DFT results

(11-20) Zn2TlRbSb2 surface (P-3m1, #164), d_slab = 6.8 Å by HSE06 → E_vac − E_CBM 3.00 eV
(010) GaSc4N5 surface (Immm, #71), d_slab = 4.5 Å by HSE06 → E_vac − E_CBM 2.15 eV
(010) β-CdUO4 surface, d_slab = 14.1 Å by LDA+SOC → E_vac − E_CBM 5.24 eV
(001) CuMg2As2O8 surface (P-1, #2), d_slab = 12.4 Å by HISS → E_vac − E_CBM 4.44 eV
(001) CsI4 surface (P2_1/c, #14), d_slab = 10.2 Å by PBEsol → E_vac − E_CBM 3.73 eV
Cd3O2Cl2 (P21/c), (001) surface, 11.9 Å film by EV93 → E_vac − E_CBM 3.93 eV
(11-20) ZrLaSbO6 surface (P312, #149), d_slab = 5.4 Å by PBEsol → E_vac − E_CBM 4.04 eV
PdTeO3 (P21/m), sheet, 1 layer by r2SCAN+rVV10 → E_vac − E_CBM 3.46 eV